Calculated properties

At the r2SCAN0 level, RbB<sub>2</sub>F<sub>7</sub> in Imm2, orthorhombic shows a heat of formation of -3.2 eV/atom. At the PBE level, VAlB in Cmcm, orthorhombic shows a total magnetic moment per atom of 0.0 μB/atom. At the r2SCAN+U level, PdCrF<sub>6</sub> in P-1, triclinic shows a mean atomic volume of 12 Å^3/atom. At the r2SCAN level, LaMg<sub>2</sub>Si<sub>2</sub> in P4/mmm, tetragonal shows an elastic shear modulus of 54 GPa and a Young's modulus of 128 GPa. According to r2SCAN, Nd<sub>2</sub>CuZn in Fm-3m, cubic (remark: 4f moments left out) has a total magnetic moment per atom of 0.0 μB/atom. According to PBEsol, La<sub>4</sub>ThP<sub>3</sub>S<sub>2</sub> in I4/mmm, tetragonal has a heat of formation of -1.9 eV/atom. According to GW (G0W0@r2SCAN), RbSc(SO4)2 in P-3 (start: r²SCAN) has a calculated band gap of 8.7 eV. At the r2SCAN level, K2IrBrF5 in Cmcm shows a heat of formation of -2.2 eV/atom. At the r2SCAN level, Ba<sub>2</sub>Al<sub>3</sub>Si in P-6m2, hexagonal shows a total magnetic moment per atom of 0.0 μB/atom. According to r2SCAN, IrZnGe in P4/nmm, tetragonal has a mean atomic volume of 16 Å^3/atom. At the r2SCAN level, MnPb4 in P-3m1 shows a highest magnetic moment on any atom of 4.33 μ_B, a J<sub>s</sub> of 0.00 T, a magnitude of the spin polarisation P at the Fermi energy of 0.0 % and a lowest energy among non-FM spin configurations, referenced to FM of -10 meV per magnetic atom. According to r2SCAN, NpOS in P4/nmm, tetragonal has a heat of formation of -2.8 eV/atom. At the HSE06 level, ZrI3 in C2/m shows a calculated direct band gap of 1.26 eV. At the r2SCAN+U level, K<sub>14</sub>Co<sub>8</sub>O<sub>23</sub> in Cm, monoclinic shows a highest magnetic moment on any atom of 2.86 μ_B, a J<sub>s</sub> of 0.00 T and a lowest energy among non-FM spin configurations, referenced to FM of -285 meV per magnetic atom. According to r2SCAN, Ra<sub>2</sub>Fe<sub>2</sub>OS<sub>2</sub>F<sub>2</sub> in I4/mmm, tetragonal has a heat of formation of -2.3 eV/atom. At the r2SCAN+U level, Mn<sub>2</sub>FeTiO<sub>6</sub> in P1, triclinic shows a highest magnetic moment on any atom of 4.06 μ_B, a J<sub>s</sub> of 0.44 T and a lowest energy among non-FM spin configurations, referenced to FM of -80.2 meV per magnetic atom.